Computed values

We ran BEEF-vdW on rescaled rev-vdW-DF2 geometries on migration of atomic hydrogen into the Rh(211) stepped surface (hydrogen at 1.4 atoms per nm², moving from its lowest energy minimum at depths up to 2.15 Å to its lowest at depths of 2.15 to 4.3 Å) (remark: the same calculation in rev-vdW-DF2 missed its lab check) and found that its overall barrier (without zero-point energy) is 0.50 eV. We ran HSE06-D3(BJ)//r2SCAN+rVV10 on the etch step (*O)3SiCl + HF(g) + NH3(g) → (*O)2SiClF + *OH + NH3(g) (HF breaking the Si-O back bond, with NH3 as the proton's relay) on α-cristobalite SiO2(101) with 4.9 Cl per nm² (1.63 nm² cell) (remark: r2SCAN+rVV10 missed its lab check on barriers; a better way to the gas may need less) and found that its overall barrier (largest rise from any state to a later one, desorption included) is 1.15 eV. When the ligand transfer F* + Sn(acac)2 → acac* + SnF(acac), which hands acac to a top Mg atom (originally bonded to 5 F) on (110) facet of MgF2 (1.58 nm² surface cell) is calculated with rev-vdW-DF2//r2SCAN+rVV10 (remark: r2SCAN+rVV10 missed its lab check on barriers; a lower path may exist; a more strongly bound state lies off this path; the saddle may be that of another motion), the overall barrier (largest rise from any state to a later one, desorption included) is 0.92 eV. We ran RPBE on rescaled rev-vdW-DF2 geometries on inward diffusion of F at the Al-terminated NiAl(100) surface (the most weakly bound atom of an adsorbed layer of 4.5 F atoms/nm² (3 per cell), with the others left on the surface, from its most stable site on the surface to that up to 2.15 Å deep) (remark: not checked against measurements; metastable, as a structure with another adatom moved lies lower; the saddle leads to a state with another adatom moved) and found that its overall barrier (without zero-point energy) is 4.66 eV. When the reaction NH3(g) + C2H5* → NH2* + C2H6(g) (exchange with a surface group; the molecule's H atom bonds to the surface group's C atom, and the rest of the molecule stays on the surface) at a surface Ga atom on otherwise bare GaN(11-20) (H bonded to a neighbouring N, A = 1.14 nm² per cell) is calculated with ωB97M-V//r2SCAN+rVV10 (remark: not checked against measurements; the barrier may be largely the molecule's release from another site; the path ends above the lowest product, and the step's own rise may be far lower), the overall barrier (largest rise from any state to a later one, desorption included) is 2.20 eV. When the reaction SnH3* + H* → SnH2* + H2(g) (elimination from an adsorbed fragment; the group's H leaves with the other site's H) at two bonded surface atoms (Si-SnH3 and Si-H) on otherwise saturated H/Si(110) surface (1.25 nm² supercell) is calculated with HSE06-D3(BJ)//r2SCAN+rVV10 with a ωB97M-V cluster correction (remark: not checked against measurements; the path ends above the lowest product, and the step's own rise may be far lower; the path's product lies well above the lowest), the overall barrier (largest rise from any state to a later one, desorption included) is 2.19 eV. When outward N diffusion at Cu(100) (N coverage 5.1 nm⁻² (3 per cell), least strongly bound atom, lowest-energy site at depth 2.15–4.3 Å → lowest-energy subsurface site at depth ≤ 2.15 Å, others stay on the surface) is calculated with RPBE on rescaled rev-vdW-DF2 geometries (remark: not checked against measurements), the overall barrier (without zero-point energy) is 0.99 eV. We ran HSE06-D3(BJ)//r2SCAN+rVV10 on the etch step (*Ge)(*GeH)2Ge• + XeF2(g) → (*Ge)(*GeH)2GeF + XeF(g) (the dangling bond taking F from XeF2) on Ge(110), with one H on each top Ge atom (1.36 nm² cell) (remark: this method missed its lab check on barriers; no saddle was found; other bonds change too; semilocal DFT tends to lower or remove radicals' barriers; the barrier from the intact adsorbed state is unknown) and found that its overall barrier (largest rise from any state to a later one, desorption included) is 2.30 eV. We ran r2SCAN+rVV10 on rescaled rev-vdW-DF2 geometries on N in-diffusion at Si-terminated NiSi2(111) (most weakly bound atom of a 5.9 atoms/nm² N adlayer (3 per cell), the rest remaining adsorbed, from its most stable subsurface site within 2.58 Å of the surface to its most stable site at a depth of 2.58–5.16 Å) (remark: not checked against measurements; the layer reconstructs the surface, and other reconstructions may be lower; a whole plane shifted sideways, so it may depend on the slab's size) and found that its overall barrier (without zero-point energy) is 1.86 eV. When the reaction N-H* + [Cu(iPr-amd)]2 → N-Cu2(iPr-amd)* + HiPr-amd (first ligand exchange; iPr-amd = N,N'-diisopropylacetamidinato) on β-Si3N4(0001) with 6.0 NH2 and 6.0 NH per nm² (1.50 nm² cell) is calculated with r2SCAN+rVV10 (remark: this method missed its lab check on barriers), the overall barrier (largest rise from any state to a later one, desorption included) is 1.79 eV. When H diffusion away from the bulk at the Si-terminated ZrSi2(021) surface (b > a > c, H adlayer at 9.8 atoms nm⁻², 6 per cell, its weakest-bound atom from the most stable site 2.58–5.16 Å deep to the most stable site no deeper than 2.58 Å, other adatoms left on the surface) is calculated with rev-vdW-DF2 (remark: not checked against measurements), the overall barrier (without zero-point energy) is 0.27 eV, the zero-point correction to the barrier is -0.05 eV and the rate prefactor (300 °C) is 8.6e+12 s⁻¹. When the etch step *Ti + *OH + HBr(g) → *Ti-Br + H2O(g) (HBr turning OH into H2O, with its Br going to Ti; once the site has reacted with 1 HBr) on bare tetragonal SrTiO3(001), TiO2-ended (1.21 nm² cell) is calculated with rev-vdW-DF2//r2SCAN+rVV10 (remark: not checked against measurements; a barrierless path may exist; a higher saddle may lie on the way; the reference surface relaxed to a lower form), the overall barrier (largest rise from any state to a later one, desorption included) is 0.73 eV.